First-principles data

ZrAu4Al3 (R-3m)
functional: DFT-r2SCAN
electronic density of states at the Fermi level N(E_F): 0.31 per eV per atom